{"formula": "CaMg8Al4", "sg": "C2/m", "case": "neutral Mg interstitial, 26-atom cell", "xc": "PBEsol", "D(E) averaged from about 0.4 eV below to about 0.4 eV above EF [states/eV per atom]": 0.401}
{"formula": "monoclinic Ga₃PAsSb", "sg": "#8", "xc": "r²SCAN", "heat of formation [eV atom⁻¹]": -0.3}
{"formula": "Heusler MnPd₂Sn(110) surface", "case": "6.7 Å thin film", "xc": "r²SCAN", "mean nearest-neighbor separation [Å]": 2.701, "slab thickness between the outermost nuclei [Å]": 4.791, "separation of the closest pair of atoms [Å]": 2.637}
{"formula": "TiRuO3", "sg": "R-3", "case": "neutral B interstitial, 40-atom cell", "xc": "LDA", "remark": "doubtful: a missing or small moment may come from starting with too little spin, or none", "total spin magnetic moment of the cell [μ_B]": 0.001, "largest atomic spin magnetic moment [μ_B]": 0.000}
{"formula": "cubic trinickel silicide", "sg": "#221", "case": "Pd_Ni defect, 1 out of 24", "xc": "r2SCAN+rVV10", "D(E) averaged from about 0.4 eV below to about 0.4 eV above EF [states/eV per atom]": 0.595}
{"formula": "trigonal Sr₂Ni₃(101̄0) surface", "sg": "#164", "case": "7.0 Å thin film", "xc": "PBEsol", "magnetic moment per atom [Bohr magnetons per atom]": 0.2}
{"formula": "BaRhBiO6", "sg": "P312", "case": "neutral O vacancy, 27-atom cell", "xc": "r²SCAN", "total spin magnetic moment of the cell [μ_B]": 4, "largest atomic spin magnetic moment [μ_B]": 0.797}
{"formula": "tetragonal silver aluminum oxide(110) surface", "sg": "#122", "case": "10.5 Å thin film", "xc": "HISS", "theoretical minimum direct energy gap [eV]": 3.357}
{"formula": "monoclinic Pb₅HgTe₆(010) surface", "sg": "#12", "case": "6.8 Å thin film", "xc": "r²SCAN", "mean nearest-neighbor separation [Å]": 3.089, "slab thickness between the outermost nuclei [Å]": 4.267, "separation of the closest pair of atoms [Å]": 3.016}
{"formula": "Y2Sc4AlIn3N10", "sg": "C2", "xc": "r²SCAN", "theoretical VBM–CBM gap [eV]": 1.6}
{"formula": "chalcopyrite ZnGeP2", "sg": "I-42d", "case": "As substituting for Zn, 1 in 8", "xc": "HSE06", "substitution energy E_sub [eV]": 3.6}
{"formula": "Tl2TeS3", "sg": "Pnma", "case": "Cd substituting for Tl, 1 in 8", "xc": "PBEsol", "cell parameter a [Å]": 8.028, "b [Å]": 12.84, "unit-cell edge length c [Å]": 6.021, "average of the 6 shortest interatomic distances from the doping site [Å]": 2.887, "relative variation of the volume per atom [%]": -0.464}
{"formula": "monoclinic VSnS₂Se₂", "sg": "#10", "xc": "LDA", "D(E) averaged from about 0.2 eV below to about 0.2 eV above EF [states/eV per atom]": 0.614, "spin polarization near the Fermi level [%]": 11.44, "largest atomic spin magnetic moment [μ_B]": 0.335}
{"formula": "Ti2Al3", "case": "(100) film, about 8 Å thick ({110} on the underlying cubic axes)", "xc": "r²SCAN", "electron work function [eV]": 3.7}
{"formula": "tetragonal YSc₂Al", "sg": "#123", "case": "neutral Al_Y defect, supercell of 32 atoms", "xc": "vdW-DF-cx", "D(E) averaged from about 0.4 eV below to about 0.4 eV above EF [states/eV per atom]": 1.232}
{"formula": "La2Ti2O7", "sg": "C2/m", "case": "(110) surface, 11.6 Å film", "xc": "r²SCAN", "electron affinity χ [eV]": 1.8}
{"formula": "tetragonal Ca₂Pd₂Cu₄P₅", "sg": "#139", "case": "neutral V_Ca defect, 26-atom cell, chemical potentials of the pure elements", "xc": "HSE06", "remark": "doubtful: it includes the strain energy of another functional's geometry", "defect formation enthalpy ΔHf [eV]": 3.4}
{"formula": "tetragonal InAu₂Sb(110) surface", "sg": "#123", "case": "8.4 Å thin film", "xc": "MS-B86bl", "remark": "doubtful", "D(E) averaged from about 0.2 eV below to about 0.2 eV above EF [states/eV per atom]": 0.359}
{"formula": "tetragonal VRuNiGa", "sg": "#119", "case": "Mn_Ni defect, 1 out of 8", "xc": "r²SCAN", "remark": "doubtful: the reference from which the result counts may be unsound", "substitution energy E_sub [eV]": 0.4}
{"formula": "orthorhombic perovskite calcium zirconium oxide", "case": "Er_Ca defect, 1 out of 8", "xc": "r²SCAN", "substitution energy E_sub [eV]": -0.1}
{"formula": "monoclinic Mg₃Pb₅S₇Se", "sg": "#8", "case": "Cl_S defect (site 7 of 7), 1 out of 21", "xc": "HSE06", "remark": "doubtful: it includes the strain energy of another functional's geometry", "substitution energy E_sub [eV]": -0.1}
{"formula": "hexagonal Mg₃Y₃PtSi₂", "sg": "#189", "xc": "SCAN+rVV10", "D(E) averaged from about 0.2 eV below to about 0.2 eV above EF [states/eV per atom]": 0.364}
{"formula": "tetragonal Ti₂VMo₅", "sg": "#139", "case": "Nb_V defect, 1 out of 4", "xc": "HSE06", "D(E) averaged from about 0.4 eV below to about 0.4 eV above EF [states/eV per atom]": 0.855}
{"formula": "tetragonal YHfCu₄", "sg": "#123", "xc": "r²SCAN", "D(E) averaged from about 0.2 eV below to about 0.2 eV above EF [states/eV per atom]": 0.388}
{"formula": "rhombohedral KNaBeGeCl₆", "sg": "#146", "xc": "PBEsol", "elastic constant C44 [GPa]": 5.30, "largest normal-mode wavenumber at the simulation cell's Brillouin-zone center [1/cm]": 714.1, "mixing energy relative to K₂BeGeCl₆ and Na₂BeGeCl₆ in the R3 structure [meV per atom]": 6.187, "Poisson's ratio (Hill)": 0.349, "isotropic aggregate VP [km s⁻¹]": 2.957, "polycrystalline transverse sound velocity [km s⁻¹]": 1.424}
{"formula": "Ge3Si2C", "sg": "P3m1", "case": "(11-20) surface, 5.5 Å film", "xc": "PBEsol", "specific surface energy [J m-2]": 0.5}
{"formula": "MoWVSe6", "sg": "Cm", "xc": "vdW-DF2", "remark": "doubtful: it includes the strain energy of another functional's geometry", "mixing energy relative to Mo₂VSe₆ and W₂VSe₆ in the Cm structure [meV per atom]": -11.70}
{"formula": "Ta6CoSn2", "sg": "P31m", "xc": "LDA", "D(E) averaged from about 0.4 eV below to about 0.4 eV above EF [states/eV per atom]": 0.657}
{"formula": "TiCu3O4", "sg": "P2/m", "case": "neutral Cu vacancy (site 1 of 3), 32-atom cell, from the pure elements", "xc": "PBEsol", "defect formation enthalpy ΔHf [eV]": 0.9}
{"formula": "monoclinic BeCdHgTe₃", "sg": "#8", "xc": "PBEsol", "polycrystalline transverse sound velocity [km s⁻¹]": 1.717, "Debye temperature ΘD from the average sound velocity [K]": 185.0}
{"formula": "orthorhombic NaSc₂NbN₄", "sg": "#42", "xc": "MACE-MPA-0 (machine-learned potential)", "volume per atom [Å^3/atom]": 12}
{"formula": "orthorhombic Pb₂CdS₃", "sg": "#71", "xc": "LDA", "mh* (harmonic average over directions) [m₀]": 0.253}